Simulation summary

formula	symmetry	system	method	remark	result	measured
rhombohedral ordered Sb2Se0.5Te2.5	R-3m, rhombohedral	-	PBE+D3(BJ)	-	Hill-averaged shear modulus G_H 25.90 GPa; VRH-averaged elastic modulus E 63.94 GPa; stiffness matrix element C11 84.25 GPa; stiffness matrix element C12 19.91 GPa; stiffness matrix element C13 27.21 GPa; stiffness matrix element C33 50.96 GPa	-
tetragonal CoCuAl2	P4/mmm, tetragonal	-	PBEsol	-	electronic DOS in a window of about ±0.2 eV centered on the Fermi energy 0.528 states/eV per atom; ⟨v_F⟩ 4.587 10⁵ m/s; Hill-averaged shear modulus G_H 71.90 GPa; VRH-averaged elastic modulus E 188.0 GPa; stiffness matrix element C11 298.9 GPa; stiffness matrix element C12 51.61 GPa	-
orthorhombic BaPbHf2O6	Pmm2, orthorhombic	uniaxial strain ∥ [001]: +0.8%	SCAN	-	V/N 14.2 Å3/atom	-
Hf2AlC MAX phase	-	-	r²SCAN	doubtful	V/N 16.5 Å3/atom	-
tetragonal La2ScAlO6	I4/m, tetragonal	uniaxial ε_[100] = +2%, ε_⊥ = 0	PBEsol	-	harmonic average of the effective mass of holes over crystal directions 1.028 m0; energy relative to the unstrained structure 3.936 meV atom⁻¹; longitudinal stress in uniaxial tension (+) or compression (−) 5.591 GPa	-
trigonal LaSc2N3	P-3m1, trigonal	-	PET-OMAD-S (machine-learned potential)	-	stiffness matrix element C44 97.07 GPa	-
siderite (FeCO3)	R-3c	-1.6% biaxial strain in the (0001) plane	PBEsol	-	electronic DOS in a window of about ±0.2 eV centered on the Fermi energy 0.912 states/eV per atom; spin polarization near E_F -100 %; maximum spin magnetic moment on a single atom 3.376 μB; energy relative to the unstrained structure 3.832 meV atom⁻¹; mean in-plane stress σ_∥ (positive = tensile) -3.962 GPa	unstrained FeCO3 (calcite type, R-3c): ordered moment 5 μB (for Fe, neutron diffraction)
TiCuW2	R3m	-	PET-OMat-S (machine-learned potential)	without LO-TO splitting	highest phonon wavenumber at q = 0 (without LO–TO splitting) 253 1/cm	-
monoclinic PdTeSe	P2_1/c, monoclinic	uniaxial strain ∥ [001]: -0.8%	SevenNet-0 (machine-learned potential)	doubtful: this method may have relaxed the cell to another structure than the given one	V/N 22.7 Å3/atom	-
Cs3NbAl2B3	P-62m	-	PBE	-	V/N 25.6 Å3/atom	-
trigonal ordered Sc0.5Ga0.5N	P3m1, trigonal	[11-20]–[0001] shear strain: +1.8%	LDA	-	harmonic average of the effective mass of holes over crystal directions 0.721 m0	-
orthorhombic MnSeO4	Cmcm, orthorhombic	alternating spin-up and spin-down (001) planes	MS2	-	magnetic moment 0.00 μB/atom	-
Pb2HfNbO6	Fm-3m	-	MACE-MPA-0 (machine-learned potential)	-	polycrystalline longitudinal sound velocity 5.048 km s⁻¹; S-wave velocity of the polycrystalline material 2.414 km s⁻¹; elastic Debye temperature θ_D 334.4 K	-
tetragonal Ba2ScNbO6	P4/mmm, tetragonal	-	PBEsol	doubtful	electron effective mass 0.43 m0	-
orthorhombic Ca2TiSnO6	Pmm2, orthorhombic	-	PBE	-	a 3.952 angstrom; lattice parameter b 7.863 angstrom; cell length c 4.206 angstrom; calculated density 4.355 g/cc; mean nearest-neighbor separation 2.026 angstrom	-
ZnIn	P-6m2	on the lattice of CdIn	PBE	-	electronic DOS in a window of about ±0.2 eV centered on the Fermi energy 0.482 states/eV per atom; ⟨v_F⟩ 11.60 10⁵ m/s	-